DFT results

Within r2SCAN on HSE06 geometries, a substitutional oxygen impurity at the nitrogen site paired with a substitutional carbon impurity at the nitrogen site in wurtzite AlN (No. 186) (charge +1, spin 1/2, about C1 symmetry, nucleus: N with 4 Al at 1.89 to 1.91 Å, 3.0 Å from the atom with the most spin) (remark: in a test radical the isotropic part was over 25% off the all-electron value) is found to have an isotropic ¹⁴N hyperfine coupling a of 8.83 MHz and an axial ¹⁴N hyperfine coupling b (A∥ = a + 2b) of 3.80 MHz.
Within DD-PBE0 on HSE06 geometries, an interstitial platinum atom in wurtzite GaN (No. 186) (charge +1, spin 1/2, about C1 symmetry, nucleus: N with 3 Ga at 1.90 to 2.05 Å and 1 Pt at 1.97 Å, 1.97 Å from the atom with the most spin) is found to have an isotropic ¹⁴N hyperfine coupling a of 8.61 MHz, an axial ¹⁴N hyperfine coupling b (A∥ = a + 2b) of 12.2 MHz, a quadrupole coupling eQVzz/h of ¹⁴N of -1.33 MHz and a net spin on the atom (in its Voronoi cell) of 0.237 electrons.